DFT results

Task: estimate the PBE result for TiMoGe2Si2 [C2].
Answer: mean distance between the molybdenum site and the 10 closest atoms 2.728 Å

Q: What does PBE give for NbMo2Si6 (niobium molybdenum silicide) [C2/m]?
A: The mean distance between the molybdenum site and the 10 closest atoms is 2.641 Å.

Q: What does PBE give for MoNbVSi6 [P2]?
A: The mean distance between the molybdenum site and the 10 closest atoms is 2.652 Å.

Q: What does PBEsol give for IrMoNi2Si4 (iridium molybdenum nickel silicide) [Pm]?
A: The mean distance between the molybdenum site and the 10 closest atoms is 2.643 Å.